Computed values

Calculations on chalcopyrite ZnSiSb2(110) (6.4 Å thick film) with HSE06 yield an ionization energy of 5.13 eV.
Calculations on a 2D sheet of Hf2Zr3Se10 (space group C2/m, monoclinic) (thickness 1 layer) with r²SCAN+D3(BJ)-ATM yield an ionization energy of 5.94 eV.